First-principles data

Within r2SCAN+rVV10, Ba2AuP in Fm-3m, no. 225 is found to have a formation energy from the elements of -1.06 eV per atom.

SrCa2AlO in P4/mmm, no. 123 was studied in r²SCAN, where its formation energy from the elements equals -1.34 eV per atom.

Within r2SCAN+rVV10, Rb2Er2HfTe6 in C2/m is found to have a formation energy from the elements of -1.43 eV per atom.

Within r²SCAN, La3Zn2Ge4 in C2/m is found to have a formation energy from the elements of -0.81 eV per atom.